We ran r2SCAN + harmonic transition-state theory on a Si dangling bond (backed by two Si and one Ge, a model of the Pb1 centre) near the interface of SiO2 on Si0.5Ge0.5(001) strained to Si (1.0 Å into the Si0.5Ge0.5 from interface 1, total charge 0, reaction: Si• + H2 → Si-H + H) (remark: one path at one site in one model; only H's modes are counted; no tunnelling; the same calculation in HSE06 missed its lab check) and found that its forward H/D kinetic isotope effect at 125 °C is 4.3, its forward H/D kinetic isotope effect at 400 °C is 2.7, its kinetic isotope effect on the reverse rate constant, k_H/k_D, at 125 °C is 1.5 and its kinetic isotope effect on the reverse rate constant, k_H/k_D, at 400 °C is 1.5.
When an interstitial H atom in cubic carbon [Fd-3m] (net spin 0 μB at charge +1 and 1 μB at charge 0) is calculated with r2SCAN (remark: from an extrapolated curve; such barriers missed their lab check, and real ones can be far lower), the height of the crossing point above the initial-state minimum in the configuration coordinate diagram, electron capture at q = +1 is 1.08 eV.